formula; case; functional; remark; result
[Ru(C₆H₅N₃)(OH)(H₂O)₄]²⁺ in aqueous solution; "octahedral, doublet, ligand bound by 1 ring N, protonated at ring N; ligand, in any protonation state: benzotriazole"; B3LYP-D4/C-PCM with no outer waters; -; "d(O–H) of the most positively charged hydrogen 0.974 Å; ZPVE 593.0 kJ mol⁻¹; CN of Ru 6"
water-solvated [Hf(C₂H₃O₂)(OH)₃(H₂O)₂] complex; "distorted octahedral, singlet, ligand bound by 1 carboxyl O; ligand, in any protonation state: acetate"; B3LYP-D4/C-PCM with no outer waters; -; "d(O–H) of the most positively charged hydrogen 0.971 Å; ZPVE 353.9 kJ mol⁻¹; CN of Hf 6"
[Co(O₂)(H₂O)₅]⁺ dissolved in water; "octahedral, quintet, ligand bound by 1 O; ligand, in any protonation state: peroxide"; B3LYP-D4/C-PCM with no outer waters; a ligand is largely a radical, so the oxidation state is only formal; "d(O–H) of the most positively charged hydrogen 0.971 Å; ZPVE 335.4 kJ mol⁻¹; CN of Co 6"
[CrCl(H₂O)₄]⁺ dissolved in water; square pyramidal, quintet; B3LYP-D4/C-PCM with no outer waters; -; "d(O–H) of the most positively charged hydrogen 0.972 Å; ZPVE 258.1 kJ mol⁻¹; CN of Cr 5"
water-solvated [Cu(C₂H₂O₂S)(H₂O)₃] complex; "square pyramidal, doublet, ligand bound by 1 carboxyl O and 1 thiol S; ligand, in any protonation state: thioglycolate"; B3LYP-D4/C-PCM with no outer waters; -; "d(O–H) of the most positively charged hydrogen 0.972 Å; ZPVE 300.3 kJ mol⁻¹; CN of Cu 5"
water-solvated [VCl(OH)₂(H₂O)₃] complex; six-coordinate octahedral, total spin 1; B3LYP-D4/C-PCM with no outer waters; -; "d(O–H) of the most positively charged hydrogen 0.971 Å; ZPVE 264.3 kJ mol⁻¹; CN of V 6"
aqueous [TaOCl(OH)₄]²⁻ ion; singlet with a distorted octahedral ligand arrangement; B3LYP-D4/C-PCM with no outer waters; -; "d(O–H) of the most positively charged hydrogen 0.968 Å; ZPVE 140.1 kJ mol⁻¹; CN of Ta 6"
water-solvated [VOCl₂(H₂O)₃] complex; spin doublet, distorted octahedral coordination; B3LYP-D4/C-PCM with no outer waters; -; "d(O–H) of the most positively charged hydrogen 0.973 Å; ZPVE 208.3 kJ mol⁻¹; CN of V 6"
aqueous [CdF2(OH)(H2O)]⁻; distorted tetrahedral, singlet; B3LYP-D4/C-PCM with no outer waters; -; "d(O–H) of the most positively charged hydrogen 0.971 Å; ZPVE 97.6 kJ mol⁻¹; CN of Cd 4"
HfCl₂(OH)₃(H₂O)⁻ (aq); octahedral, S = 0; B3LYP-D4/C-PCM with no outer waters; -; "d(O–H) of the most positively charged hydrogen 0.971 Å; ZPVE 161.7 kJ mol⁻¹; CN of Hf 6"
[In(NO₃)₂(H₂O)₄]⁺ dissolved in water; "octahedral, singlet, ligand bound by 2 O; ligand, in any protonation state: nitrate"; B3LYP-D4/C-PCM with no outer waters; -; "d(O–H) of the most positively charged hydrogen 0.974 Å; ZPVE 349.0 kJ mol⁻¹; CN of In 6"
[GaCl₂(H₂O)₄]⁺ dissolved in water; octahedral, S = 0; B3LYP-D4/C-PCM with no outer waters; -; "d(O–H) of the most positively charged hydrogen 0.974 Å; ZPVE 264.3 kJ mol⁻¹; CN of Ga 6"
water-solvated [Au(NH₃)(OH)] complex; linear coordination, spin singlet; B3LYP-D4/C-PCM with no outer waters; -; "d(O–H) of the most positively charged hydrogen 0.969 Å; ZPVE 133.8 kJ mol⁻¹; CN of Au 2"
water-solvated [SnF₃(OH)(H₂O)₂] complex; octahedral, S = 0; B3LYP-D4/C-PCM with no outer waters; -; "d(O–H) of the most positively charged hydrogen 0.975 Å; ZPVE 178.6 kJ mol⁻¹; CN of Sn 6"
aqueous [Sn(NO3)(H2O)3]⁺; "roughly square pyramidal, singlet, ligand bound by 2 O; ligand, in any protonation state: nitrate"; B3LYP-D4/C-PCM with no outer waters; -; "d(O–H) of the most positively charged hydrogen 0.974 Å; ZPVE 231.0 kJ mol⁻¹; CN of Sn 5"
aqueous [Cu(NH3)(H2O)4]²⁺; square pyramidal, doublet; B3LYP-D4/C-PCM with no outer waters; -; "d(O–H) of the most positively charged hydrogen 0.972 Å; ZPVE 361.2 kJ mol⁻¹; CN of Cu 5"
aqueous [Co(CH4N2S)(H2O)5]²⁺; "octahedral, quartet, ligand bound by 1 S; ligand, in any protonation state: thiourea"; B3LYP-D4/C-PCM with no outer waters; -; "d(O–H) of the most positively charged hydrogen 0.972 Å; ZPVE 487.3 kJ mol⁻¹; CN of Co 6"
water-solvated [SnF(OH)(H₂O)₂] complex; singlet seesaw complex; B3LYP-D4/C-PCM with no outer waters; -; "d(O–H) of the most positively charged hydrogen 0.972 Å; ZPVE 158.8 kJ mol⁻¹; CN of Sn 4"
OsO₄(OH)⁻ (aq); trigonal-bipyramidal coordination, total spin 0; B3LYP-D4/C-PCM with no outer waters; -; "d(O–H) of the most positively charged hydrogen 0.969 Å; ZPVE 66.3 kJ mol⁻¹; CN of Os 5"
aqueous [InF₅(H₂O)]²⁻ ion; octahedral, S = 0; B3LYP-D4/C-PCM with no outer waters; -; "d(O–H) of the most positively charged hydrogen 0.972 Å; ZPVE 82.3 kJ mol⁻¹; CN of In 6"
water-solvated [Sn(C₆H₄O₂)(H₂O)₂] complex; "distorted seesaw, singlet, ligand bound by 2 phenolic O; ligand, in any protonation state: catecholate"; B3LYP-D4/C-PCM with no outer waters; -; "d(O–H) of the most positively charged hydrogen 0.971 Å; ZPVE 349.9 kJ mol⁻¹; CN of Sn 4"
aqueous [AsCl(OH)2]; trigonal pyramidal, singlet; B3LYP-D4/C-PCM with no outer waters; -; "d(O–H) of the most positively charged hydrogen 0.975 Å; ZPVE 73.6 kJ mol⁻¹; CN of As 3"
aqueous [Zn(C3H2O4)(OH)(H2O)3]⁻; "distorted trigonal bipyramidal, singlet, ligand bound by 1 carboxyl O; ligand, in any protonation state: malonate"; B3LYP-D4/C-PCM with no outer waters; -; "d(O–H) of the most positively charged hydrogen 0.970 Å; ZPVE 366.6 kJ mol⁻¹; CN of Zn 5"
CuF₂(OH)(H₂O)⁻ (aq); square planar, doublet; B3LYP-D4/C-PCM with no outer waters; -; "d(O–H) of the most positively charged hydrogen 0.972 Å; ZPVE 105.3 kJ mol⁻¹; CN of Cu 4"
water-solvated [CuF₂(H₂O)₄] complex; S = 1/2 state in an octahedral environment; B3LYP-D4/C-PCM with no outer waters; -; "d(O–H) of the most positively charged hydrogen 0.971 Å; ZPVE 257.3 kJ mol⁻¹; CN of Cu 6"
[In(CHN₄)(H₂O)₅]²⁺ in aqueous solution; "octahedral, singlet, ligand bound by 1 ring N; ligand, in any protonation state: tetrazolate"; B3LYP-D4/C-PCM with no outer waters; -; "d(O–H) of the most positively charged hydrogen 0.974 Å; ZPVE 421.3 kJ mol⁻¹; CN of In 6"
aqueous [Cu(HO2)2(H2O)3]; "square pyramidal, doublet, ligand bound by 2 O, protonated at O ×2; ligand, in any protonation state: peroxide"; B3LYP-D4/C-PCM with no outer waters; -; "d(O–H) of the most positively charged hydrogen 0.971 Å; ZPVE 280.5 kJ mol⁻¹; CN of Cu 5"
aqueous [Ce(C2H4O2)(OH)(H2O)7]³⁺; "capped square antiprismatic, singlet, ligand bound by 1 carboxyl O, protonated at carboxyl O; ligand, in any protonation state: acetate"; B3LYP-D4/C-PCM with no outer waters; -; "d(O–H) of the most positively charged hydrogen 0.972 Å; ZPVE 642.5 kJ mol⁻¹; CN of Ce 9"
[Sn(NH₃)₂(H₂O)₂]²⁺ in aqueous solution; distorted seesaw, singlet; B3LYP-D4/C-PCM with no outer waters; -; "d(O–H) of the most positively charged hydrogen 0.972 Å; ZPVE 326.9 kJ mol⁻¹; CN of Sn 4"
aqueous [Hf(NO3)(OH)3(H2O)3]; "capped octahedral, singlet, ligand bound by 1 O; ligand, in any protonation state: nitrate"; B3LYP-D4/C-PCM with no outer waters; -; "d(O–H) of the most positively charged hydrogen 0.972 Å; ZPVE 337.6 kJ mol⁻¹; CN of Hf 7"
[Mn(HO₂)₂(H₂O)₄]⁺ dissolved in water; "octahedral, quintet, ligand bound by 2 O, protonated at O ×2; ligand, in any protonation state: peroxide"; B3LYP-D4/C-PCM with no outer waters; -; "d(O–H) of the most positively charged hydrogen 0.973 Å; ZPVE 347.7 kJ mol⁻¹; CN of Mn 6"
[Co(C₅H₇O₂)(H₂O)₄]²⁺ in aqueous solution; "octahedral, quintet, ligand bound by 2 carbonyl O; ligand, in any protonation state: acetylacetonate"; B3LYP-D4/C-PCM with no outer waters; a ligand is largely a radical, so the oxidation state is only formal; "d(O–H) of the most positively charged hydrogen 0.971 Å; ZPVE 546.4 kJ mol⁻¹; CN of Co 6"